DFT results

Calculations on the reaction Mo(PhEt)2* → Mo(cyclo[C(CHCH3)CHCHCHCHCH])(PhEt)* + H* on Mo(321) precovered with 0.6 PhEt per nm² (1.67 nm² cell, PhEt: ethylbenzene) with r2SCAN+rVV10//rev-vdW-DF2 (remark: the same calculation in rev-vdW-DF2 missed its lab check on clean surfaces' barriers; an adsorbate's ring lies on the surface, and has nearly left its metal) yield an energy barrier for the surface reaction from the adsorbed initial state of 0.54 eV. With rev-vdW-DF2, we obtain for the bond-breaking step CH₂CH* → CH₂* + CH* on the Mo/Si-terminated (110) slab of tetragonal MoSi₂ (remark: this method missed its lab check) an energy barrier for the surface reaction from the adsorbed initial state of 0.87 eV. With rev-vdW-DF2, we obtain for HCOOH* → CHOH* + O* on Ru(0001) with 2.9 trimethylenemethane units per nm² preadsorbed (1.02 nm² cell, tmm: trimethylenemethane) (remark: this method missed its lab check on clean surfaces' barriers; the barrier may be too high, as the path starts above the reactants' lowest state) an energy barrier for the surface reaction from the adsorbed initial state of 1.09 eV, a transition-state energy relative to the gas-phase reactant of 0.57 eV and a ΔETS relative to the clean surface (gas-phase reference for both) of 0.82 eV. With r2SCAN+rVV10//rev-vdW-DF2, we obtain for CH₂CHCHC* → CHCHCHC* + H* on Ir(100) (remark: the same calculation in rev-vdW-DF2 missed its lab check) an energy barrier for the surface reaction from the adsorbed initial state of 0.16 eV. With optB88-vdW//rev-vdW-DF2, we obtain for the decomposition of surface-bound N₂O to surface-bound N₂ and O on Rh(111) with 3.0 coadsorbed PF₃ per nm² (1.01 nm² cell) (remark: the same calculation in rev-vdW-DF2 missed its lab check on clean surfaces' barriers) an energy barrier for the surface reaction from the adsorbed initial state of 0.04 eV, a reverse barrier height, Eb,rev, from products at infinite separation on the surface of 2.69 eV, a transition-state energy relative to the gas-phase reactant of -0.52 eV and a ΔETS relative to the clean surface (gas-phase reference for both) of -0.05 eV.